Simulation summary

Within DFT-r2SCAN, GaTi₂N (space group R3m) is found to have an ε_2^inter(3 eV) of 14 and an ε_2^inter(5 eV) of 15.
Ag₃PtSc₄ (space group P4/mmm) was studied in DFT-r2SCAN, where its ε_2^inter(0.5 eV) equals 47, its ε_2^inter(0.75 eV) equals 20, its ε_2^inter(1 eV) equals 9.9, its ε_2^inter(1.25 eV) equals 6.8, its ε_2^inter(1.5 eV) equals 6.6 and its ε_2^inter(2 eV) equals 6.0.
Within DFT-r2SCAN, Zn₃Au₂Y₃ (space group Cmcm) is found to have an ε_2^inter(3 eV) of 6.9 and an ε_2^inter(5 eV) of 7.1.
ScY₂LaSb₄ (space group P2/m) was studied in r²SCAN+rVV10, where its ε_2^inter(0.5 eV) equals 2.0, its ε_2^inter(0.75 eV) equals 3.7, its ε_2^inter(1 eV) equals 15, its ε_2^inter(1.25 eV) equals 15, its ε_2^inter(1.5 eV) equals 14 and its ε_2^inter(2 eV) equals 13.
Mo₆YTe₈ (space group R3̄) was studied in r²SCAN+rVV10, where its ε_2^inter(3 eV) equals 18 and its ε_2^inter(5 eV) equals 9.7.
Within DFT-r2SCAN, Zn₄Pt₅Ta (space group P4/mmm) is found to have an ε_2^inter(0.5 eV) of 57, an ε_2^inter(0.75 eV) of 40, an ε_2^inter(1 eV) of 39, an ε_2^inter(1.25 eV) of 36, an ε_2^inter(1.5 eV) of 23 and an ε_2^inter(2 eV) of 18.
γ′-AlCu₃ was studied in DFT-r2SCAN, where its ε_2^inter(3 eV) equals 7.5 and its ε_2^inter(5 eV) equals 7.0.
Within DFT-r2SCAN, ScCo2RhB (space group P4/mmm) is found to have an ε_2^inter(3 eV) of 17 and an ε_2^inter(5 eV) of 8.1.